Calculated properties

Nb2WTi2C5 (R3m), neutral C-site vacancy (next to 3 Nb and 3 Ti), 40-atom supercell by r2SCAN+SOC -> density of states within about 0.4 eV of the Fermi level 0.295 states/eV per atom
Ag5IrCa6 (Cmmm) by DFT-PBEsol -> formation energy -0.27 eV per atom
argutite (germanium oxide), Ru-for-Ge substitution, 1/8 substitution by mBEEF (remark: doubtful: it includes the strain energy of another functional's geometry) -> substitution energy 2.14 eV
AlCdAsSe (R3m) by DFT (r2SCAN) -> elastic constant C44 24.16 GPa, Poisson's ratio (Hill average) 0.305, longitudinal speed of sound in a polycrystal 4.594 km/s, transverse speed of sound in a polycrystal 2.434 km/s, elastic Debye temperature 275.6 K
Al3In2GaN2As4 (Cm) by DFT (r2SCAN) -> density of states within about 0.4 eV of the Fermi level 0.146 states/eV per atom
In3Y2La (P4/mmm), Hg-for-In substitution (14-fold site), 1/12 substitution by vdW-DF-C09 -> density of states within about 0.4 eV of the Fermi level 0.666 states/eV per atom
fcc cobalt metal, (111)-oriented surface, film thickness 6.0 Å by DFT (r2SCAN) -> density of states within about 0.2 eV of the Fermi level 0.994 states/eV per atom, spin polarisation near the Fermi level -74.38 %, largest spin moment on one atom 2.039 μB, orbital moment of the most magnetic element 0.078 μB
CuIr2Sc3 (P4/mmm), (110)-oriented surface, film thickness 4.4 Å by r2SCAN+D3(BJ)+SOC (remark: doubtful) -> density of states within about 0.2 eV of the Fermi level 0.693 states/eV per atom